First-principles data

| compound | symmetry | theory | remark | energy of mixing from Ta3Ru3GeSi2 and Nb3Ru3GeSi2 in the P-62m structure [meV/atom] |
|---|---|---|---|---|
| orthorhombic TaNb₂Ru₃GeSi₂ | Amm2 | PET-MAD-S 1.6 (machine-learned potential) | doubtful: the cell and its end members may not have kept one structure | -1.169 |